DFT results

Q: What does r²SCAN+rVV10 give for Ca2LaCu2Ge2 in R-3m, No. 166?
A: The occupation n_4s per Ge atom is 1.5, the occupied Ge 4s band centre relative to EF is -8.41 eV, the occupation n_4p per Ge atom is 3.7 and the occupied Ge 4p band centre relative to EF is -2.14 eV.

Task: estimate the r²SCAN+rVV10 result for C34H32Cl4CuN6O2 in P-1, No. 2.
Answer: occupation n_2p per C atom 2.8, centre of gravity of the occupied C 2p states with respect to the top of the valence band -5.06 eV, occupation n_2p per O atom 4.4, centre of gravity of the occupied O 2p states with respect to the top of the valence band -3.99 eV, occupation n_3p per Cl atom 5.4 and centre of gravity of the occupied Cl 3p states with respect to the top of the valence band -2.45 eV

Q: What does r²SCAN+rVV10 give for GaPoCl in Pnnm?
A: The occupation n_4s per Ga atom is 1.1, the centre of gravity of the occupied Ga 4s states with respect to the top of the valence band is -6.32 eV, the occupation n_4p per Ga atom is 1.8, the occupation n_6p per Po atom is 3.9, the centre of gravity of the occupied Po 6p states with respect to the top of the valence band is -2.12 eV and the occupation n_3p per Cl atom is 5.5.

Task: estimate the DFT (r2SCAN) result for double perovskite Sr2ErRuO6.
Answer: occupation n_5d per Er atom 1.3, centre of gravity of the occupied Er 5d states with respect to the top of the valence band -3.11 eV, occupation n_4d per Ru atom 5.5, centre of gravity of the occupied Ru 4d states with respect to the top of the valence band -4.20 eV, occupation n_2p per O atom 5.0 and centre of gravity of the occupied O 2p states with respect to the top of the valence band -2.55 eV

Q: What does r²SCAN+rVV10 give for C10H12FeN6O2PdS4 in P-1, No. 2?
A: The occupation n_3p per S atom is 4.2 and the centre of gravity of the occupied S 3p states with respect to the top of the valence band is -4.28 eV.

Task: estimate the DFT (r2SCAN) result for CePdIn5 in P4/mmm.
Answer: occupation n_5d per Ce atom 2.5, occupied Ce 5d band centre relative to EF -2.51 eV, occupation n_4f per Ce atom 1.2, occupied Ce 4f band centre relative to EF -0.44 eV, occupation n_4d per Pd atom 9.3 and occupied Pd 4d band centre relative to EF -3.62 eV

Q: What does r²SCAN+rVV10 give for RbCe2CuTe4 in Cmcm, No. 63?
A: The occupation n_4p per Rb atom is 6.0, the centre of gravity of the occupied Rb 4p states with respect to the top of the valence band is -11.40 eV, the occupation n_5d per Ce atom is 1.9, the occupation n_4f per Ce atom is 1.3, the centre of gravity of the occupied Ce 4f states with respect to the top of the valence band is -0.14 eV and the occupation n_3d per Cu atom is 9.8.

Task: estimate the DFT (r2SCAN) result for Y3Ni4In4 in Immm.
Answer: occupation n_5p per In atom 2.3 and occupied In 5p band centre relative to EF -2.95 eV

Q: What does r²SCAN+rVV10 give for C12H8N2O6U in Cc?
A: The occupation n_5f per U atom is 2.6, the centre of gravity of the occupied U 5f states with respect to the top of the valence band is -1.76 eV, the occupation n_2p per C atom is 2.6, the centre of gravity of the occupied C 2p states with respect to the top of the valence band is -4.64 eV, the occupation n_2p per O atom is 4.5 and the centre of gravity of the occupied O 2p states with respect to the top of the valence band is -2.71 eV.

Q: What does DFT (r2SCAN) give for CsK2HgF6 in P21/c?
A: The occupation n_5p per Cs atom is 5.9, the centre of gravity of the occupied Cs 5p states with respect to the top of the valence band is -5.76 eV, the occupation n_3p per K atom is 6.0, the centre of gravity of the occupied K 3p states with respect to the top of the valence band is -10.68 eV, the occupation n_5d per Hg atom is 9.5 and the centre of gravity of the occupied Hg 5d states with respect to the top of the valence band is -5.07 eV.

Q: What does DFT (r2SCAN) give for La4Mg5Co2 in P2/m, No. 10?
A: The occupation n_5d per La atom is 2.7, the occupied La 5d band centre relative to EF is -1.64 eV, the occupation n_4f per La atom is 0.2, the occupied La 4f band centre relative to EF is -1.17 eV, the occupation n_3d per Co atom is 8.0 and the occupied Co 3d band centre relative to EF is -1.38 eV.

Q: What does DFT (r2SCAN) give for Ba2In3Ga in Cm?
A: The occupation n_4s per Ga atom is 1.3, the occupied Ga 4s band centre relative to EF is -6.22 eV, the occupation n_4p per Ga atom is 2.5 and the occupied Ga 4p band centre relative to EF is -2.35 eV.

Q: What does r²SCAN+rVV10 give for Y5SbTe4 in I4/mmm, No. 139?
A: The occupation n_4d per Y atom is 2.2, the occupation n_5s per Sb atom is 1.5, the occupied Sb 5s band centre relative to EF is -10.09 eV, the occupation n_5p per Sb atom is 3.9, the occupied Sb 5p band centre relative to EF is -3.20 eV and the occupation n_5s per Te atom is 1.6.

Q: What does DFT (r2SCAN) give for W2Rh4Pt3 in C2/m, No. 12?
A: The occupation n_5d per W atom is 4.8, the occupied W 5d band centre relative to EF is -3.55 eV, the occupation n_4d per Rh atom is 8.2, the occupied Rh 4d band centre relative to EF is -2.96 eV, the occupation n_5d per Pt atom is 8.8 and the occupied Pt 5d band centre relative to EF is -4.15 eV.

Q: What does r²SCAN+rVV10 give for K2BaSrBr6 in P21/c?
A: The occupation n_3p per K atom is 6.0, the centre of gravity of the occupied K 3p states with respect to the top of the valence band is -11.68 eV, the occupation n_5p per Ba atom is 6.0, the centre of gravity of the occupied Ba 5p states with respect to the top of the valence band is -10.80 eV, the occupation n_4p per Br atom is 5.8 and the centre of gravity of the occupied Br 4p states with respect to the top of the valence band is -0.76 eV.

Q: What does DFT (r2SCAN) give for Yb3Ge5 in P-62m?
A: The occupation n_4p per Ge atom is 2.7 and the occupied Ge 4p band centre relative to EF is -2.92 eV.

Q: What does DFT (r2SCAN) give for BaPd2Al3 in Cmcm, No. 63?
A: The occupation n_5p per Ba atom is 5.9, the occupied Ba 5p band centre relative to EF is -13.67 eV, the occupation n_4d per Pd atom is 9.3, the occupied Pd 4d band centre relative to EF is -3.82 eV, the occupation n_3p per Al atom is 2.4 and the occupied Al 3p band centre relative to EF is -2.85 eV.

Task: estimate the DFT (r2SCAN) result for TiTa4Fe5 in P4/mmm.
Answer: occupation n_3d per Ti atom 2.9, occupied Ti 3d band centre relative to EF -2.03 eV, occupation n_5d per Ta atom 4.0, occupied Ta 5d band centre relative to EF -2.84 eV, occupation n_3d per Fe atom 6.9 and occupied Fe 3d band centre relative to EF -2.11 eV

Task: estimate the r²SCAN+U result for NaAgPuCl6 in P-31c.
Answer: occupation n_4d per Ag atom 9.9, centre of gravity of the occupied Ag 4d states with respect to the top of the valence band -1.38 eV, occupation n_6d per Pu atom 2.2, occupation n_5f per Pu atom 4.8, centre of gravity of the occupied Pu 5f states with respect to the top of the valence band -2.02 eV and occupation n_3p per Cl atom 5.4

Q: What does r²SCAN+U give for KGdFeO3 in Cmcm, No. 63?
A: The occupation n_3p per K atom is 6.0, the centre of gravity of the occupied K 3p states with respect to the top of the valence band is -13.96 eV, the occupation n_5d per Gd atom is 1.3, the centre of gravity of the occupied Gd 5d states with respect to the top of the valence band is -3.47 eV, the occupation n_4f per Gd atom is 7.1 and the centre of gravity of the occupied Gd 4f states with respect to the top of the valence band is -3.15 eV.

Q: What does DFT (r2SCAN) give for Na2LiPaS4 in P2/m, No. 10?
A: The occupation n_6d per Pa atom is 2.8, the occupation n_5f per Pa atom is 1.7, the centre of gravity of the occupied Pa 5f states with respect to the top of the valence band is -1.03 eV, the occupation n_3p per S atom is 4.7 and the centre of gravity of the occupied S 3p states with respect to the top of the valence band is -1.52 eV.

Q: What does DFT (r2SCAN) give for CsCaHfF7 in Cmcm, No. 63?
A: The occupation n_5p per Cs atom is 6.0, the centre of gravity of the occupied Cs 5p states with respect to the top of the valence band is -4.14 eV, the occupation n_5d per Hf atom is 1.4, the centre of gravity of the occupied Hf 5d states with respect to the top of the valence band is -2.77 eV, the occupation n_2p per F atom is 5.7 and the centre of gravity of the occupied F 2p states with respect to the top of the valence band is -1.66 eV.

Q: What does r²SCAN+rVV10 give for BaVSe3 in P21/m?
A: The occupation n_5p per Ba atom is 6.0, the centre of gravity of the occupied Ba 5p states with respect to the top of the valence band is -13.13 eV, the occupation n_3d per V atom is 3.7, the centre of gravity of the occupied V 3d states with respect to the top of the valence band is -1.98 eV, the occupation n_4p per Se atom is 4.8 and the centre of gravity of the occupied Se 4p states with respect to the top of the valence band is -2.44 eV.

Q: What does DFT (r2SCAN) give for CaMg3Zn3 in P2_1/m, No. 11?
A: The occupation n_3d per Zn atom is 10 and the occupied Zn 3d band centre relative to EF is -7.69 eV.

Task: estimate the DFT (r2SCAN) result for TiRhIrGa in F-43m, No. 216.
Answer: occupation n_4s per Ga atom 1.2, occupied Ga 4s band centre relative to EF -8.24 eV, occupation n_4p per Ga atom 2.4 and occupied Ga 4p band centre relative to EF -4.64 eV

Q: What does DFT (r2SCAN) give for Ti3Ni in Cmcm, No. 63?
A: The occupation n_3d per Ti atom is 3.0, the occupied Ti 3d band centre relative to EF is -1.52 eV, the occupation n_3d per Ni atom is 8.8 and the occupied Ni 3d band centre relative to EF is -2.53 eV.

Task: estimate the r²SCAN+rVV10 result for Ba4Bi2S in I4/mmm.
Answer: occupation n_3p per S atom 5.5 and centre of gravity of the occupied S 3p states with respect to the top of the valence band -3.29 eV

Q: What does r²SCAN+U+rVV10 give for Rb2GaTiBr6 in P2_1/c, No. 14?
A: The occupation n_4p per Rb atom is 6.0, the centre of gravity of the occupied Rb 4p states with respect to the top of the valence band is -10.11 eV, the occupation n_4s per Ga atom is 1.9, the centre of gravity of the occupied Ga 4s states with respect to the top of the valence band is -3.01 eV, the occupation n_4p per Ga atom is 1.0 and the occupation n_3d per Ti atom is 2.5.

Task: estimate the r²SCAN+U result for Pu2BrF4 in R-3m.
Answer: occupation n_6d per Pu atom 0.9, occupied Pu 6d band centre relative to EF -7.67 eV, occupation n_5f per Pu atom 5.6, occupied Pu 5f band centre relative to EF -1.40 eV, occupation n_4p per Br atom 5.3 and occupied Br 4p band centre relative to EF -5.32 eV

Q: What does r²SCAN+rVV10 give for C10H12O3 in P-1, No. 2?
A: The occupation n_2p per C atom is 2.8, the centre of gravity of the occupied C 2p states with respect to the top of the valence band is -4.85 eV, the occupation n_1s per H atom is 0.7, the centre of gravity of the occupied H 1s states with respect to the top of the valence band is -5.38 eV, the occupation n_2p per O atom is 4.5 and the centre of gravity of the occupied O 2p states with respect to the top of the valence band is -4.85 eV.

Task: estimate the r²SCAN+rVV10 result for GaOF in Pmmn, No. 59.
Answer: occupation n_2p per F atom 5.5 and centre of gravity of the occupied F 2p states with respect to the top of the valence band -3.63 eV

Task: estimate the r²SCAN+rVV10 result for C6H18CoHgN4Sb2Se5 in P-1, No. 2.
Answer: occupation n_3d per Co atom 7.3, centre of gravity of the occupied Co 3d states with respect to the top of the valence band -2.25 eV, occupation n_5s per Sb atom 1.8, centre of gravity of the occupied Sb 5s states with respect to the top of the valence band -8.50 eV, occupation n_5p per Sb atom 2.3 and centre of gravity of the occupied Sb 5p states with respect to the top of the valence band -3.05 eV